Calculated properties

- La3CoAl3Si2 [P-62m], (10-10) surface, 6.1 Å film: HSE06 (remark: doubtful: it includes the strain energy of another functional's geometry) surface energy 1.2 J/m2